First-principles data

Formula  System  Method  Remark  Lowest of the three vibrational frequencies of C (host atoms fixed) [cm⁻¹]  C vibrational frequency (second highest of three modes, frozen lattice) [cm⁻¹]  Highest of the three C normal-mode frequencies in a rigid host [cm⁻¹]
interstitial C in the Mo(100) subsurface  1.3 C/nm², most stable site at a depth of 2.15–4.3 Å  rev-vdW-DF2  -  518  518  884
Si/Ti-terminated C54-TiSi2(131) slab with C in a subsurface interstitial position  Miller indices for a < b < c, carbon at 1.4 atoms/nm², lowest-energy site 0–2.15 Å deep  rev-vdW-DF2  a host atom moved far off its site  270  370  586